formula; method; result
Ge hopping along Si⁰-Si²⁺-O at a rough Si(001)/SiO2 interface (entry 30: Si-Si 2.35 Å, Si-O-Si 144°); hybrid DFT (HSE06); E_f (relative to the atom in c-Si) 2.81 eV
silicon contacted by amorphous Co₀.₅₀Si₀.₅₀ (sample 4) with As in place of Si at site 1 of plane 2 (4 neighboring Si atoms); HSE06+SOC; "energy of segregation from the bulk -0.74 eV; n-SBH change -0.210 eV"
O2 on Pt(111) at +3% strain, with oxygen at 3/4 ML; BEEF-vdW (Quantum ESPRESSO); "dissociation barrier of O₂ 1.34 eV; O₂ dissociative adsorption energy E_ads 0.30 eV; work function before O₂ adsorption 6.74 eV"
silicon contacted by amorphous Ni₀.₅₀Si₀.₅₀ (sample 3) with Sb in place of Si at site 1 of plane 3 (4 neighboring Si atoms); DFT (r2SCAN); "ΔV on dopant incorporation 8.27 Å³; remaining energy difference once the dopant is removed 0.0012 eV; magnitude of the residual volume change after removing the dopant 0.23 Å³"